Task: estimate the harmonic transition-state theory on optB88-vdW//rev-vdW-DF2 result for the reaction CCCHCHO* → CHCHCC* + O* on Rh(100) (remark: the same calculation in rev-vdW-DF2 missed its lab check on barriers).
Answer: log10 of the forward rate constant in s⁻¹ (200 °C) 0.7, log10 of the forward rate constant in s⁻¹ (300 °C) 2.8, log10 of the forward rate constant in s⁻¹ (400 °C) 4.3 and log10 of the backward rate constant in s⁻¹ (300 °C, per site at unit coverages) 0.9

Q: What does harmonic transition-state theory on r2SCAN+rVV10//rev-vdW-DF2 give for the reaction HCOOH* → HCOO* + H* on Ir(111) precovered with 1.9 hfac per nm² (1.61 nm² cell, hfac: hexafluoroacetylacetonate) (remark: the same calculation in rev-vdW-DF2 missed its lab check on clean surfaces' barriers)?
A: The log10 of the forward rate constant in s⁻¹ (200 °C) is 8.8, the log10 of the forward rate constant in s⁻¹ (300 °C) is 9.5, the log10 of the forward rate constant in s⁻¹ (400 °C) is 10.0 and the log10 of the backward rate constant in s⁻¹ (300 °C, per site at unit coverages) is 3.4.

Task: estimate the harmonic transition-state theory on rev-vdW-DF2 result for the reaction Mo(CH2CHCH2)Cp(CO)2* → Mo(cyclo[CCHCHCHCH])(CH2CHCH2)(CO)2* + H* on Mo(321) (remark: this method missed its lab check on barriers; an adsorbate's ring lies on the surface, and has nearly left its metal).
Answer: log10 of the forward rate constant in s⁻¹ (200 °C) 4.8, log10 of the forward rate constant in s⁻¹ (300 °C) 6.3, log10 of the forward rate constant in s⁻¹ (400 °C) 7.3 and log10 of the backward rate constant in s⁻¹ (300 °C, per site at unit coverages) -3.4

Q: What does harmonic transition-state theory on r2SCAN+rVV10//rev-vdW-DF2 give for the reaction chd* → cyclo[CH2CHCHCHCHCH]* + H* on Ru(0001) precovered with 2.0 CH2CHCHCH2 per nm² (1.02 nm² cell, chd: 1,3-cyclohexadiene) (remark: the same calculation in rev-vdW-DF2 missed its lab check on clean surfaces' barriers; the barrier may be too high, as the path starts above the reactants' lowest state; may be too fast, as any rise to the separated fragments isn't counted)?
A: The log10 of the forward rate constant in s⁻¹ (200 °C) is 10.2, the log10 of the forward rate constant in s⁻¹ (300 °C) is 10.7 and the log10 of the forward rate constant in s⁻¹ (400 °C) is 11.1.